First-principles data

## BaMgOTe in R3m
GGA-PBE results
volume per atom: 25.7 Å^3/atom